Calculations on KCl with DD-r²SCANH yield a DD-r²SCANH Eg(min. direct) − Eg(fundamental) of 0.00 eV. Calculations on hexagonal Ir6Sn5B2 (space group P-62m, No. 189) with r2SCAN yield a magnetic moment per atom of 0.00 Bohr magnetons per atom.